When He interstitial at the interstitial-type Frank partial dislocation in cubic Si [#227] (Burgers vector 1/3⟨111⟩, line along ⟨110⟩, fault plane (111), core structure: 5/7 ring, with every atom fourfold, one defect per 15.4 Å of line) is calculated with r2SCAN, the nearest-neighbor distance of He in bulk, q = 0 is 2.40 angstrom, the Löwdin atomic charge on He in the bulk (q = 0) is 0.06 e and the relaxation volume in the bulk, charge state 0 is 4.4 Å3.